Calculated properties

Calculations on body-centered cubic molybdenum (-0.75% biaxial strain in the (001) plane) with optB88-vdW yield a DOS near EF (about ±0.2 eV) of 0.637 states/eV per atom and a mean carrier speed at the Fermi energy of 8.050 10⁵ m/s.

Calculations on ZrTaNbN3 in Imm2 (+1% uniaxial strain along [100], other dimensions held) with rev-vdW-DF2 yield a DOS near EF (about ±0.2 eV) of 0.381 states/eV per atom.

With WC, we obtain for Mn4HgPb in P-6m2 (-1.2% biaxial strain in the (10-10) plane) a DOS near EF (about ±0.2 eV) of 0.921 states/eV per atom, a near-EF spin polarization of 16.01 % and a maximum local spin moment of 3.337 μB.

Calculations on Ti2Zn in I4/mmm (on the lattice of Hf2Zn) with DFT-r2SCAN yield a DOS near EF (about ±0.2 eV) of 0.913 states/eV per atom and a mean carrier speed at the Fermi energy of 2.742 10⁵ m/s.

With DFT-r2SCAN, we obtain for YNbCS in R3m a DOS near EF (about ±0.2 eV) of 0.246 states/eV per atom and a mean carrier speed at the Fermi energy of 3.193 10⁵ m/s.

Calculations on NbO₄V in Cmmm with DFT-PBE yield a DOS near EF (about ±0.2 eV) of 0.557 states/eV per atom, a near-EF spin polarization of 84.43 % and a maximum local spin moment of 1.597 μB.

Calculations on Ag₆InSn in P4/mmm (+2% biaxial strain in the (100) plane, other dimensions held) with DFT-PBE (remark: doubtful) yield a DOS near EF (about ±0.2 eV) of 0.289 states/eV per atom.

With DFT-PBEsol, we obtain for Co₂FeNi in C2/m a DOS near EF (about ±0.2 eV) of 1.092 states/eV per atom, a mean carrier speed at the Fermi energy of 2.595 10⁵ m/s, a near-EF spin polarization of -72.64 % and a maximum local spin moment of 2.574 μB.

With DFT-PBE, we obtain for Mo₃Ta₂W in Amm2 (+6.75% shear strain between [001] and [100]) a DOS near EF (about ±0.2 eV) of 0.525 states/eV per atom, a strain energy of 26.17 meV/atom and a shearing stress of 7.439 GPa.

With DFT-PBE, we obtain for TiIn3O6 in R3 a DOS near EF (about ±0.2 eV) of 0.319 states/eV per atom, a near-EF spin polarization of 39.99 % and a maximum local spin moment of 0.305 μB.

Calculations on CoCrMn₂ in Pmm2 with WC yield a DOS near EF (about ±0.2 eV) of 1.215 states/eV per atom and a mean carrier speed at the Fermi energy of 2.665 10⁵ m/s.

With rev-vdW-DF2, we obtain for Cd4S2SeTe in Pm (remark: doubtful: it relaxed to a cell whose proportions differ from the given one's by over 8%) a DOS near EF (about ±0.2 eV) of 0.126 states/eV per atom.